Computed values

Q: What does DFT (PBEsol) give for KNaLiSb (No. 160) (remark: doubtful: the gap is so narrow that the bands may be inverted)?
A: The mean electron mass is 0.09 m_e.

Q: What does EV93 give for CsRbH2Se2 (Pm)?
A: The mean electron mass is 0.43 m_e.

Task: estimate the HSE06 hybrid DFT result for BaHfAs₂O₈ (No. 12).
Answer: mean electron mass 0.47 m_e

Task: estimate the WC result for AgZnVO4 (I-4) (remark: doubtful).
Answer: mean electron mass 0.83 m_e